According to PBEsol, at 300 K with vibrations, Nb4Co2O13 [C2/m, no. 12] has a volume at 300 K with vibrations by PBEsol of 12.50 Å³ per atom.

At the DFT-r2SCAN level, Co4Mn2WGe [P4/mmm, no. 123] shows a calculated band gap of 0.00 eV.

At the r2SCAN+rVV10 level, NiLaO3 [C2/m, no. 12] shows a calculated least direct gap of 0.32 eV.

According to DFT-PBE, NiMg2Si [P63/mmc, no. 194] has a density of 3.24 g/cm³, an energy above competing phases of 152 meV/atom, a cohesive energy of 3.26 eV/atom and a states at Fermi level of 0.56 per eV per atom.